| compound | space group | case | functional | density of electronic states g(E) within roughly 0.4 eV on either side of the Fermi level [states/eV per atom] |
|---|---|---|---|---|
| SrIr2Ge2 | I4/mmm | Ag substituting for Ir, 1 in 10 | AM05 | 0.398 |
| scandium iridium oxide (Sc3IrO) | Cmcm | neutral v_{Sc} (15-fold site), supercell size: 30 atoms | PBEsol | 0.728 |